{"formula": "low-density a-InGaZnO4 model with ρ = 5.24 g·cm⁻³", "case": "Ga atom (bonded to 4 O; 3.24 Å from the defect) at an O vacancy holding one H (charge +1; as H on metal; the missing O was bonded to 1 In and 2 Zn; nearest metals Zn at 1.8 Å, In at 2.2 Å, Zn at 2.9 Å, Ga at 3.1 Å and Ga at 3.2 Å)", "xc": "r2SCAN meta-GGA", "remark": "such values missed their lab check; a learned potential made the glass", "⁷¹Ga quadrupolar coupling constant C_Q [MHz]": -13.0, "η (EFG)": 0.66}